Calculations on In4Ga2O9 (space group Cmcm) with r²SCAN for the defects, against the other code's G0W0 band edges yield a p-type pinning energy E_pin(p) − E_VBM(G₀W₀) of 1.93 eV and an n-type pinning energy below the G0W0 conduction band minimum of -1.91 eV.
Calculations on NiO2 (space group Pnma) with r²SCAN+rVV10 yield a net spin moment of 0.00 μB/atom.